Computed values

With MVS, we obtain for a sheet of AsP3 (space group Cm) (3 layers) a calculated min. direct gap of 0.944 eV.

With HISS, we obtain for a (10-11)-oriented surface of Ir2Rh intermetallic (space group P-3m1, No. 164) (film thickness 11.0 Å) a work function of 5.41 eV.

Calculations on the (010) surface of ScInGa2N4 (space group C2/m) (4.7 Å film) with LDA yield a work function of 4.69 eV.

With PET-OMat-S (machine-learned potential), we obtain for calcium palladium gallium silicide (CaPdGa2Si) (space group C2, No. 5) a V/N of 18.7 Å³/atom.

With MACE-MPA-0 (machine-learned potential), we obtain for Sn2Ge3C (space group P3m1, No. 156) an arithmetic mean of the Voigt and Reuss shear moduli of 22.85 GPa, a Young's modulus (Voigt–Reuss–Hill average) of 61.04 GPa, an elastic stiffness coefficient c11 of 88.59 GPa, an elastic stiffness coefficient c12 of 47.77 GPa, an elastic stiffness coefficient c13 of 41.31 GPa and an elastic stiffness coefficient c33 of 121.8 GPa.

Calculations on a Sn atom occupying an In lattice site (Sn_{In}) in LaCuIn intermetallic (space group P31m, No. 157) (1/9 substitution) with BLYP (remark: doubtful: it includes the strain energy of another functional's geometry) yield a substitution energy E_sub of -0.12 eV.

Calculations on a neutral missing Cs atom (v_{Cs}) (10-fold site) in cesium cadmium chloride (Cs3CdCl5) (space group I4/mcm, No. 140) (supercell size: 36 atoms) with PBEsol yield a net μ_spin per cell of 1 μB and a highest spin magnetic moment among all atomic sites of 0.205 μB.

With r²SCAN+rVV10, we obtain for a neutral native B interstitial (B_{i}) in CsZn2BO3Cl2 (space group R32, No. 155) (supercell size: 36 atoms) a net μ_spin per cell of 1 μB and a highest spin magnetic moment among all atomic sites of 0.104 μB.

With SCAN+rVV10, we obtain for a (11-20)-oriented surface of lithium magnesium zinc nitride (Li2MgZnN2) (space group R3m, No. 160) (film thickness 5.2 Å) an IP of 4.04 eV.

Calculations on a P atom occupying a S lattice site (P_{S}) in silver gold sulfide (AgAuS) (space group P2_1/m, No. 11) (1/12 substitution) with SG4 (remark: doubtful: it includes the strain energy of another functional's geometry) yield a substitution energy E_sub of 0.88 eV.

With HSE06, we obtain for a (001)-oriented surface of calcium bismuth fluoride (Ca2BiF) (space group P2_1/c, No. 14) (film thickness 13.8 Å) an electron affinity χ of 2.13 eV.

With PBEsol, we obtain for an As atom occupying a Si lattice site (As_{Si}) (6-fold site) in scandium iridium silicide (ScIr6Si4) (space group P-6m2, No. 187) (1/12 substitution) a substitution energy E_sub of 1.25 eV.